adsorbed Ag cluster of size n = 6 on W(110) (lowest form found, unreacted with the surface) was studied in PBEsol (remark: the same calculation in r2SCAN+rVV10 missed its lab check), where its binding energy per atom against isolated adatoms (positive if bound) equals 0.15 eV, its energy to detach one atom as an isolated adatom equals 0.23 eV, its energy per atom relative to the bulk metal equals -0.18 eV, its binding energy per atom against free atoms (positive if bound) equals 3.26 eV, its energy to split into adsorbed clusters of 4 and 2 atoms equals 0.36 eV and its energy to split into adsorbed clusters of 3 and 3 atoms equals 0.38 eV. Within r2SCAN+rVV10, Mo_2 cluster on the clean m-HfO2(-111) surface (lowest form found, unreacted with the surface) (remark: this method missed its lab check; rests on an intact structure that is metastable against reacting with the surface) is found to have a binding energy per atom against isolated adatoms (positive if bound) of 1.49 eV and an energy to detach one atom as an isolated adatom of 2.98 eV. adsorbed Al cluster of size n = 2 on Co(0001) (lowest form found, unreacted with the surface) was studied in r2SCAN+rVV10 (remark: this method missed its lab check), where its binding energy per atom against isolated adatoms (positive if bound) equals 0.01 eV, its energy to detach one atom as an isolated adatom equals 0.03 eV, its energy per atom relative to the bulk metal equals -0.20 eV and its binding energy per atom against free atoms (positive if bound) equals 3.93 eV. a cluster of 6 Au atoms on the bare GaAs(110) surface (lowest form found, unreacted with the surface) was studied in rev-vdW-DF2 (remark: the same calculation in r2SCAN+rVV10 missed its lab check; the flat form isn't level), where its binding energy per atom against isolated adatoms (positive if bound) equals 0.57 eV, its energy per atom relative to the bulk metal equals 0.56 eV, its binding energy per atom against free atoms (positive if bound) equals 2.81 eV, its energy to split into adsorbed clusters of 4 and 2 atoms equals 0.52 eV and its energy to split into adsorbed clusters of 3 and 3 atoms equals 0.31 eV.